Crystal	Space group	Case	Method	Remark	Result
Fe4ZnGa	C2/m	(100) surface, 14.0 Å film	WC	doubtful: it includes the strain energy of another functional's geometry	surface energy 2.96 J/m²
Hf2ZnN	-	slab model of the (11-20) surface, ca. 10 Å thick, in the ordered crystal's own setting, outermost Zn sites occupied by Mg	DFT-r2SCAN	-	work function 3.51 eV
FeCo3	P-3m1	(10-10) surface, 10.6 Å film	DFT-PBEsol	doubtful	work function 4.82 eV
Sr2RhCuO6	-	slab model of the (100) surface, t ≈ 10 Å, outermost O atoms replaced with S	DFT-r2SCAN	-	density of states within about 0.2 eV of the Fermi level 0.337 states/eV per atom; spin polarisation near the Fermi level -32.30 %; largest spin moment on one atom 1.053 μB
monoclinic HBiSe2O6	Cc, #9	-	DFT (LDA)	-	hole mass (harmonic mean over directions) 4.098 m_e
orthorhombic NbNiB2	Pnma, #62	aluminum on the nickel site, doped with 25% aluminum	DFT-PBEsol	-	density of states within about 0.4 eV of the Fermi level 0.306 states/eV per atom
monoclinic Sr3Ag8In3	C2/m, #12	neutral antisite indium on the silver sublattice (6-fold site), 28-atom host supercell	DFT-r2SCAN	-	mean outward shift of the defect site's first shell of neighbours 0.037 Å; largest shift of a host atom 0.108 Å
Ti6CoCu	I4/mmm	(100) surface, 6.3 Å film	DFT-r2SCAN	-	work function 3.99 eV